Calculated properties

Task: estimate the MACE-MPA-0 (machine-learned potential) result for trigonal LaScNi2Al2 [P-3m1].
Answer: elastic stiffness c44 22.68 GPa and ν (Hill average) 0.295

Q: What does PBEsol on HSE06 bands with spin–orbit coupling give for chalcopyrite Ga0.5Al0.5P?
A: The mobility of holes parallel to the basal plane at T = 300 K is 150.3 cm2/V·s, the μh (∥ c, 300 K) is 151.2 cm2/V·s, the 300 K average hole mobility in the plane of the applied strain is 150.3 cm2/V·s and the μh (300 K, perpendicular to the strained plane) is 151.2 cm2/V·s.